{"compound": "zirconium trichloride (ZrCl₃)", "space_group": "No. 193", "method": "LAK", "calculated smallest direct band-gap energy E_g,dir [eV]": 0.73}
{"compound": "TiHfCa₂O₆", "space_group": "No. 14", "method": "GW (G0W0@r2SCAN)", "calculated smallest direct band-gap energy E_g,dir [eV]": 4.98, "calculated band gap in the presence of spin-orbit coupling [eV]": 4.96, "calculated minimum vertical band gap in the presence of SOC [eV]": 4.96}
{"compound": "stannite HgCu₂SiTe₄", "space_group": "No. 121", "method": "GW (G0W0@HSE06)", "calculated smallest direct band-gap energy E_g,dir [eV]": 1.05, "calculated band gap in the presence of spin-orbit coupling [eV]": 0.89, "calculated minimum vertical band gap in the presence of SOC [eV]": 0.89}
{"compound": "NpLa₂K₃S₆", "space_group": "No. 12", "method": "r2SCAN+rVV10", "calculated smallest direct band-gap energy E_g,dir [eV]": 1.31}
{"compound": "pyrochlore yttrium dititanate", "system": "r2SCAN-optimized structure", "method": "G0W0@r2SCAN", "calculated smallest direct band-gap energy E_g,dir [eV]": 4.63}
{"compound": "LaCuZnP2", "space_group": "P3m1", "method": "GW (G0W0@HSE06)", "calculated smallest direct band-gap energy E_g,dir [eV]": 1.38, "calculated band gap in the presence of spin-orbit coupling [eV]": 0.58, "calculated minimum vertical band gap in the presence of SOC [eV]": 1.37}
{"compound": "K3NaV2Cl9", "space_group": "C2/m", "method": "HSE06", "calculated smallest direct band-gap energy E_g,dir [eV]": 0.54}
{"compound": "LiAgPb2Br6", "space_group": "R3", "method": "HSE06", "calculated smallest direct band-gap energy E_g,dir [eV]": 4.09}